Mo3Te5Se, sheet | DFT (PBE) (remark: doubtful: the cell and its end members may not have kept one structure) | alloy formation energy referenced to the corresponding MoTe2 and MoSe2 sheets: 5.965 meV atom⁻¹